First-principles data

r2SCAN predicts that Cu3BSe3 [R3c] has a volume of 19.1 Å³/atom.

r2SCAN gives Cs₂N₂SZn₃ [No. 9] a magnetic moment of 0.00 μB per atom.